First-principles data

Calculations on tetragonal Si₈C₂Sn₅Ge (I4̄2m) with PET-MAD-S 1.6 (machine-learned potential) (remark: doubtful: the cell and its end members may not have kept one structure) yield a mixing energy relative to Si₄CGe₃ and Si₄CSn₃ in the P4̄m2 structure of 14.91 meV/atom.